α-cristobalite SiO2(101) with 4.9 single silanols per nm², band of the torsion of NH2 bonded to Hf (mixed with the bend of OH bonded to Hf and Si; one mode per cell) at the reacting site after the step O-HfBr3* + NH3 → O-HfBr2(NH2)* + HBr (earlier: HfBr4 binds at O-H and loses Br as HBr), 1.6 nm² cell / r2SCAN+rVV10 (remark: the product may have lower forms; less sure, as it couples to atoms that were held) / share of the named motion in the band 51 %